Calculated properties

When an O atom (bonded to 2 Ga and 1 Zn; to 1 In, 2 Ga and 1 Zn without the defect; 3.09 Å from the defect) at an O vacancy (charge +2; the missing O was bonded to 2 Ga and 1 Zn; nearest metals Zn at 1.9 Å, Ga at 2.1 Å, Ga at 2.7 Å, In at 3.6 Å and Ga at 3.8 Å) in amorphous form of InGaZnO4 is calculated with LAK on r2SCAN geometries (remark: such values missed their lab check; a learned potential made the glass; includes a lasting rearrangement of the glass; the sign means little, as η is near 1), the ¹⁷O QCC (C_Q) is 4.35 MHz.